Computed values

Within transition-state theory on r2SCAN+rVV10, the reaction OH* + HexSH → C6H13S* + H2O (HexSH = hexanethiol) on methylated amorphous SiO2 with 2.8 Si-CH3/nm² and 1.4 OH/nm² (model of SiOCH) (1.45 nm² supercell, gas pressure 10 Pa) (remark: this method missed its lab check on sticking probabilities; one patch of a glass that a learned potential made; the slab may have a lower form) is found to have a lg(r_net / s⁻¹) per site, competing pathways excluded, T = 150 °C of -12.1, a lg(r_net / s⁻¹) per site, competing pathways excluded, T = 250 °C of -10.1, a lg(r_net / s⁻¹) per site, competing pathways excluded, T = 350 °C of -8.7 and a lg(r_net / s⁻¹) per site, competing pathways excluded, T = 450 °C of -7.7.